First-principles data

When monoclinic Sr₄ZrRu₃O₁₂ (#14) is calculated with r2SCAN meta-GGA, the density is 6.20 g/cm³, the energy above competing phases is -2 meV/atom and the states at Fermi level is 0.25 per eV per atom.